First-principles data

1. AlLu2O6Sc (R-3), R-3 configuration, 36% heteroatomic pairs: PBE (remark: doubtful: it includes the strain energy of another functional's geometry) relative energy taking the R-3 atomic ordering with 73% unlike-species pairs as zero 46.59 meV atom⁻¹
2. AlGa6N8Sc (C2/m): PET-OMat-S (machine-learned potential) (remark: without LO-TO splitting) top zone-centre optical mode 635 cm^-1
3. CdIr4 (R-3m), (0001) plane strained biaxially by +1.5%, remaining dimensions unchanged: r2SCAN mean distance to the closest neighbouring atom 2.726 Å, shortest Cd–neighbor distance in the first coordination shell 2.806 Å, distance from Cd to its farthest first-shell neighbor 2.925 Å
4. Sr2TiTaO6 (P4/mmm), -0.75% biaxial strain in the (001) plane: PET-MAD-S 1.6 (machine-learned potential) total energy per atom referenced to zero strain 1.850 meV atom⁻¹, ⟨σ∥⟩ (tension positive) -3.194 GPa